formula	symmetry	case	functional	remark	result	experiment
SnBr2	C2/m	+0.75% uniaxial strain along [100]	r²SCAN+rVV10	-	maximum first-shell bond length around tin 3.045 Å	-
KCoSe2	R3m	-	DFT (LDA)	-	volume 20.0 Å³ per atom	-
2H-VSe₂	-	-	rVV10	-	lowest q = 0 optical phonon frequency ν_opt (minus sign if imaginary) 21.76 cm⁻¹	-
BaZnAg₃	I4mm	-	hybrid DFT (HSE06)	-	heat of formation -0.18 eV per atom	-
Al6N2P2SbAs	P1	-	DFT (LDA)	-	DOS near EF (about ±0.4 eV) 0.078 states/eV per atom	-
NaK₂OCl	P4/mbm	-	DFT (r2SCAN)	doubtful; without LO-TO splitting	highest phonon wavenumber at q = 0 (without LO–TO splitting) 456 cm⁻¹	-
LaRhTe	F-43m	-	PET-OMAD-S (machine-learned potential)	-	heat of formation -1.07 eV per atom	-
In7NP6	R3m	-	SevenNet-l3i5 (machine-learned potential)	-	heat of formation -0.11 eV per atom	-
Na₃In₂GaO₆	P-31m	-	DFT (r2SCAN)	-	ε(0) 11.1	-
Sr₂CdSb₂	Cmc2₁	[001] axis strained uniaxially by -1%	LMBJ	-	calculated lowest direct bandgap 1.184 eV	-
GeHfO₃	R3m	-	DFT (r2SCAN)	-	ρ_calc 7.061 g/cm^3; average nearest-neighbour interatomic distance 1.977 Å; lattice parameter a 5.780 Å; unit-cell edge length c 7.294 Å; mean Ge-site bond distance (CN = 6) 2.503 Å	-
BP	R-3m	-	hybrid DFT (HSE06)	-	calculated band gap 1.50 eV	BP (zinc blende, F-43m): band gap 2.02 eV (single crystal, 298 K, indirect, photo-emf at Au contact)